Simulation summary

When Na₂BeC₂O₆ [C2] is calculated with r2SCAN, of the electrons alone, at long wavelengths, the RI is 1.487 and the n_max − n_min is 0.080.
When AlMgNaF₆ [R3] is calculated with r2SCAN, of the electrons alone, at long wavelengths, the RI is 1.365 and the n_max − n_min is 0.000.
When Rb4WRe2O12 [I-42d] is calculated with r2SCAN, of the electrons alone, at long wavelengths, the RI is 1.533 and the n_max − n_min is 0.012.
We ran r2SCAN, of the electrons alone on LuAgTe₂ [R3̄m] and found that its RI is 3.124 and its n_max − n_min is 0.133.
We ran r2SCAN, of the electrons alone, at long wavelengths on KNa2Ag3P2 [R-3m] and found that its RI is 3.015 and its n_max − n_min is 0.726.
We ran r2SCAN, of the electrons alone on CaBiO2Br [I4mm] and found that its RI is 2.112 and its n_max − n_min is 0.187.
When Na₂KB₃O₆ [P2₁/c] is calculated with r2SCAN, of the electrons alone, at long wavelengths, the RI is 1.528 and the n_max − n_min is 0.104.
When AlTlCs₂F₆ [Fm3̄m] is calculated with r2SCAN, of the electrons alone, at long wavelengths, the RI is 1.580 and the n_max − n_min is 0.000.
When Zr₂CaSrO₆ [P4₂mc] is calculated with r2SCAN, of the electrons alone, at long wavelengths, the RI is 2.061 and the n_max − n_min is 0.011.
When RuZrTe [F4̄3m] is calculated with r2SCAN, of the electrons alone, at long wavelengths, the RI is 3.962 and the n_max − n_min is 0.000.
When AlCoO₃ [R3̄] is calculated with r2SCAN, of the electrons alone, at long wavelengths, the RI is 2.353 and the n_max − n_min is 0.039.
We ran r2SCAN, of the electrons alone, at long wavelengths on Ce₂NaN₃ [Immm] and found that its RI is 3.091 and its n_max − n_min is 0.325.
We ran r2SCAN, of the electrons alone, at long wavelengths on H2O [Cmc21] and found that its RI is 1.335 and its n_max − n_min is 0.002. Measurements on H2O (ice, P63/mmc) find a refractive index of 1.31 (optical). Measurements on H2O (ice, hexagonal, P63/mmc) find a size of the birefringence of 0.0014 (at 589 nm).
When Na₂O₂ [P6₃/mmc] is calculated with r2SCAN, of the electrons alone, at long wavelengths, the RI is 1.571 and the n_max − n_min is 0.189.
We ran r2SCAN, of the electrons alone, at long wavelengths on LaB2N3 [Cmc21] and found that its RI is 2.375 and its n_max − n_min is 0.157.
We ran r2SCAN, of the electrons alone on Ag₂KSbS₄ [I4̄2m] and found that its RI is 2.432 and its n_max − n_min is 0.214.
We ran r2SCAN, of the electrons alone, at long wavelengths on TiS₃ [P2₁/m] and found that its RI is 3.020 and its n_max − n_min is 1.119.
When SnCaSe₂ [R3̄m] is calculated with r2SCAN, of the electrons alone, at long wavelengths, the RI is 2.949 and the n_max − n_min is 0.155.
We ran r2SCAN, of the electrons alone, at long wavelengths on Na2Te4O11 [Imm2] and found that its RI is 2.039 and its n_max − n_min is 0.052.
We ran r2SCAN, of the electrons alone, at long wavelengths on ScCoO₃ [R3c] and found that its RI is 2.824 and its n_max − n_min is 0.013.
We ran r2SCAN, of the electrons alone, at long wavelengths on HfAl₂O₅ [P2/m] and found that its RI is 1.724 and its n_max − n_min is 0.141.
When orthorhombic SnCl₂ is calculated with r2SCAN, of the electrons alone, the RI is 2.084 and the n_max − n_min is 0.256.
When PtK₂As₂S₆ [P3̄] is calculated with r2SCAN, of the electrons alone, the RI is 2.593 and the n_max − n_min is 0.892.
We ran r2SCAN, of the electrons alone, at long wavelengths on chalcopyrite BeCN₂ [I4̄2d] and found that its RI is 2.144 and its n_max − n_min is 0.030.